According to PET-OMAD-S (machine-learned potential), KGaS2 in I-42d has an average volume per atom of 24.8 Å^3/atom.
At the vdW-DF-C09 level, hexagonal CsNbS2 in P-6m2 shows an average volume per atom of 21.7 Å^3/atom.